Simulation summary

formula & space group & experiment & theory & remark & magnetic moment per atom [μB/atom] \\
\hline
Li1 Nb2 O4 & No. 58 & - & r2SCAN & - & 0.00 \\
Ag1 Fe1 In4 O8 & No. 216 & - & r²SCAN+U & - & 0.00 \\
Cd1 Ge1 Na2 S4 & No. 7 & - & PBE & - & 0.00 \\
Au1 Cu1 Pd1 Sc1 & No. 129 & - & r2SCAN & - & 0.00 \\
Sr3Lu2O5Cl2 & I4/mmm & - & r2SCAN & - & 0.00 \\
T2 phase W$_{5}$SiB$_{2}$ & - & - & PBE & - & 0.00 \\
Ir1 N1 P1 U1 & No. 166 & - & r2SCAN & the magnetic order is undecided & 0.31 \\
Ba1 Co2 O5 Sr1 & No. 47 & - & r²SCAN+U & - & 0.00 \\
Ag1 Ca2 O10 Ta3 & No. 123 & - & PBE & - & 0.00 \\
Lu2 O12 W3 & No. 155 & - & r2SCAN & - & 0.00 \\
H18 P4 Si9 & No. 146 & - & r2SCAN & - & 0.00 \\
Be2 Gd1 & No. 227 & - & r²SCAN+rVV10 & - & 0.00 \\
Ca1 Li1 Sb1 & No. 194 & - & r2SCAN & - & 0.00 \\
Cu1 Mn1 O4 V1 & No. 63 & - & r²SCAN+rVV10 & - & 0.00 \\
Na2 O4 S1 & No. 227 & - & r2SCAN & - & 0.00 \\
tetragonal BiFeO$_{3}$ & - & BiFeO3 (perovskite): saturation moment per atom 0.01 μB (in a saturating field, 5 K, weak ferromagnetism of canted antiferromagnet, epitaxial film, SQUID magnetometry) & r2SCAN & - & 0.00 \\